Computed values

Compound & Case & Theory & Result \\
\hline
first transition state in the aqueous cleavage of the Si-Si bond of SiH(OH)-Si on an edge of a ten-atom cage cut from silicon and capped with H, as on a (100) face (a cluster model of silicon) by HF with H3O⁺ & 3 further explicit waters, etchant at 1 mol/L, its parts already together, associative path; at this point: Si-F forms and H transfer & ωB97M-V/SMD//B3LYP-D4 & Si-Si Wiberg bond order (bond to the leaving group) 0.85; intrinsic atomic orbital charge on the central Si 0.84 e; intrinsic atomic orbital charge on the leaving Si -0.09 e; Si-F Wiberg bond order (forming bond) 0.21 \\
first transition state in the aqueous oxidation of the Si-Si bond of SiH2-SiH2 in the ring SiH2(SiH2)4 (a cluster model of amorphous silicon) by H2O2 & 3 further explicit waters, etchant at 1 mol/L, multistep oxidation; at this point: Si-O forms and 2 H transfers & ωB97M-V/SMD//B3LYP-D4 & Si-Si Wiberg bond order (bond to the leaving group) 0.95; intrinsic atomic orbital charge on the central Si 0.34 e; intrinsic atomic orbital charge on the leaving Si 0.19 e; Si-O Wiberg bond order (forming bond) 0.23 \\
Si(SiH$_{3}$)$_{2}$F-SiH$_{3}$ (Si cluster model), second transition state of Si-Si bond cleavage by NH$_{2}$O⁻ in aqueous solution & 3 further explicit waters, etchant at 1 mol/L, associative path; at this point: Si-O forms & ωB97M-V/SMD//B3LYP-D4 & Si-Si Wiberg bond order (bond to the leaving group) 0.82; intrinsic atomic orbital charge on the central Si 0.84 e; intrinsic atomic orbital charge on the leaving Si 0.21 e; Si-O Wiberg bond order (forming bond) 0.22 \\
first transition structure for uncatalysed aqueous hydrolysis of the Si-Si bond of the silicon cluster model Si(SiH$_{3}$)F$_{2}$-SiH$_{3}$ & 6 further explicit waters, in pure water, associative path; at this point: Si-O forms and H transfer & ωB97M-V/SMD//B3LYP-D4 & Si-Si Wiberg bond order (bond to the leaving group) 0.93; intrinsic atomic orbital charge on the central Si 1.15 e; intrinsic atomic orbital charge on the leaving Si 0.32 e; Si-O Wiberg bond order (forming bond) 0.41 \\
second transition state in the aqueous cleavage of the Si-Si bond of Si(OH)3-Si(GeH3)3 (a cluster model of SiGe) by F⁻ & 3 further explicit waters, etchant at 1 mol/L, associative path; at this point: Si-Si breaks & ωB97M-V/SMD//B3LYP-D4 & Si-Si Wiberg bond order (bond to the leaving group) 0.39; intrinsic atomic orbital charge on the central Si 1.83 e; intrinsic atomic orbital charge on the leaving Si -0.35 e \\
first transition state in the aqueous cleavage of the Si-Si bond of SiHF2-SiH3 (a cluster model of silicon) by water (helped by NH3) & 3 further explicit waters, etchant at 1 mol/L, associative path; at this point: Si-O forms and 2 H transfers & ωB97M-V/SMD//B3LYP-D4 & Si-Si Wiberg bond order (bond to the leaving group) 0.93; intrinsic atomic orbital charge on the central Si 1.31 e; intrinsic atomic orbital charge on the leaving Si 0.31 e; Si-O Wiberg bond order (forming bond) 0.40 \\
the intermediate in the aqueous oxidation of the Si-Si bond of SiF3-SiH2PH2 (a cluster model of phosphorus-doped silicon) by peracetic acid & 3 further explicit waters, etchant at 1 mol/L, multistep oxidation; at this point: adduct & ωB97M-V/SMD//B3LYP-D4 & Si-Si Wiberg bond order (bond to the leaving group) 0.85; intrinsic atomic orbital charge on the central Si 1.66 e; intrinsic atomic orbital charge on the leaving Si 0.28 e; Si-O Wiberg bond order (new bond) 0.50 \\
intermediate in the aqueous cleavage of the Si-Si bond of SiF3-SiH2CH3 (a cluster model of carbon-doped silicon) by HF & 3 further explicit waters, etchant at 1 mol/L, associative path; at this point: adduct & ωB97M-V/SMD//B3LYP-D4 & Si-Si Wiberg bond order (bond to the leaving group) 0.90; intrinsic atomic orbital charge on the central Si 1.65 e; intrinsic atomic orbital charge on the leaving Si 0.54 e \\
first transition state in the aqueous oxidation of the Si-Si bond of SiH2-SiH2 in the ring SiH2(SiH2)4 (a cluster model of amorphous silicon) by peracetic acid & 3 further explicit waters, etchant at 1 mol/L, multistep oxidation; at this point: Si-O forms and 3 H transfers & ωB97M-V/SMD//B3LYP-D4 & Si-Si Wiberg bond order (bond to the leaving group) 0.94; intrinsic atomic orbital charge on the central Si 0.45 e; intrinsic atomic orbital charge on the leaving Si 0.16 e; Si-O Wiberg bond order (forming bond) 0.29 \\
the fifth transition state in the aqueous oxidation of the Si-Si bond of SiF3-SiF3 (a cluster model of silicon) by peracetic acid & 3 further explicit waters, etchant at 1 mol/L, multistep oxidation; at this point: 2 Si-O bonds form, Si-Si breaks and O-O breaks & ωB97M-V/SMD//B3LYP-D4 & Si-Si Wiberg bond order (bond to the leaving group) 0.58; intrinsic atomic orbital charge on the central Si 1.54 e; intrinsic atomic orbital charge on the leaving Si 1.76 e; Si-O Wiberg bond order (forming bond) 0.21 \\
intermediate in the aqueous cleavage of the Si-Si bond of SiH(SiH3)F-SiH3 (a cluster model of silicon) by acid hydrolysis with H3O⁺ & 3 further explicit waters, etchant at 1 mol/L, associative path; at this point: adduct & ωB97M-V/SMD//B3LYP-D4 & Si-Si Wiberg bond order (bond to the leaving group) 0.98; intrinsic atomic orbital charge on the central Si 0.69 e; intrinsic atomic orbital charge on the leaving Si 0.38 e; Si-O Wiberg bond order (new bond) 0.20 \\
the second transition state in the aqueous oxidation of the Si-Si bond of Si(SiH3)F2-SiH3 (a cluster model of silicon) by HO2⁻ & 4 further explicit waters, etchant at 1 mol/L, multistep oxidation; at this point: Si-O forms, Si-Si breaks, O-O breaks and H transfer & ωB97M-V/SMD//B3LYP-D4 & Si-Si Wiberg bond order (bond to the leaving group) 0.64; intrinsic atomic orbital charge on the central Si 1.35 e; intrinsic atomic orbital charge on the leaving Si 0.25 e \\
TS2 of the F⁻-mediated Si-Si bond cleavage in water for the silicon model cluster SiF$_{3}$-Si(OH)$_{3}$ & 3 further explicit waters, etchant at 1 mol/L, associative path; at this point: Si-O forms and H transfer & ωB97M-V/SMD//B3LYP-D4 & Si-Si Wiberg bond order (bond to the leaving group) 0.73; intrinsic atomic orbital charge on the central Si 1.67 e; intrinsic atomic orbital charge on the leaving Si 1.29 e; Si-O Wiberg bond order (forming bond) 0.43 \\
the second transition state in the aqueous cleavage of the Si-Si bond of SiF3-SiH3 (a cluster model of silicon) by NH2O⁻ & 3 further explicit waters, etchant at 1 mol/L, associative path; at this point: Si-O forms and H transfer & ωB97M-V/SMD//B3LYP-D4 & Si-Si Wiberg bond order (bond to the leaving group) 0.88; intrinsic atomic orbital charge on the central Si 1.60 e; intrinsic atomic orbital charge on the leaving Si 0.28 e; Si-O Wiberg bond order (forming bond) 0.13 \\